Simulation summary

Within r2SCAN, CaYIr$_{4}$ [F-43m, cubic] (+3% biaxial strain in the (001) plane) is found to have a wavenumber of the lowest-lying optical phonon at the Brillouin zone centre (negative if imaginary) of 46.45 1/cm.